Simulation summary

SrCuGa (space group P6<sub>3</sub>/mmc); DFT-PBEsol; electrical resistivity at 300 K 21.2 micro-ohm cm
Sr2BiTaO6 (space group Fm-3m); DFT-PBEsol; conduction-band effective mass 0.57 m0
B2La2N2NiPt (space group P-4m2, tetragonal); DFT-r2SCAN; mean atomic volume 13.7 Å^3/atom
cesium trifluorostannate (space group R3c); DFT-r2SCAN; ρ<sub>calc</sub> 4.398 g/cm3; average distance from each atom to its closest neighbor 2.255 Å; cell length a 7.168 Å; c-axis lattice parameter 15.71 Å; ⟨d<sub>NN</sub>⟩ (Sn site, 6-fold coordination) 2.537 Å
WIrRh<sub>2</sub> (space group Cmcm); optB86b-vdW; mean atomic volume 14.3 Å^3/atom
Mo<sub>4</sub>Rh (space group R-3m); DFT-r2SCAN (remark: doubtful); c-axis unscreened plasma energy 6.007 eV
HfZrAu<sub>2</sub> (space group P4mm); LAK; density of electronic states g(E) within roughly 0.2 eV on either side of the Fermi level 0.483 states/eV per atom; ⟨v<sub>F</sub>⟩ 4.775 10⁵ m/s
V<sub>6</sub>WO<sub>12</sub> (space group R-3); DFT-r2SCAN (remark: without LO-TO splitting); highest phonon wavenumber at q = 0 (without LO–TO splitting) 661 cm-1
Mo (space group Im-3m), -1% uniaxial strain along [110]; HLE17; density of electronic states g(E) within roughly 0.2 eV on either side of the Fermi level 0.737 states/eV per atom; ⟨v<sub>F</sub>⟩ 7.650 10⁵ m/s
SnSe<sub>2</sub>O<sub>6</sub> (space group P2<sub>1</sub>/c); DFT-r2SCAN; formation energy from the elements -1.14 eV atom⁻¹
CsMgRhCl<sub>6</sub> (space group P312); BEEF-vdW (remark: doubtful); conduction-band effective mass 4.71 m0
Pt<sub>2</sub>Ag (space group P-3m1); PET-OMAD-S (machine-learned potential); mean atomic volume 15.4 Å^3/atom